Crystal & Symmetry & Theory & Result \\
\hline
C12H10Cl2NNaO5 & P-1 & r²SCAN+rVV10 & elastic stiffness C11 29.4 GPa; elastic stiffness C12 18.3 GPa; elastic stiffness C13 18.0 GPa; elastic stiffness C22 21.0 GPa; elastic stiffness C23 14.5 GPa; elastic stiffness C33 48.4 GPa \\
TaVGaC & P63mc & r2SCAN meta-GGA & elastic stiffness C11 343 GPa; elastic stiffness C12 104 GPa; elastic stiffness C13 138 GPa; elastic stiffness C33 314 GPa; elastic stiffness C44 150 GPa \\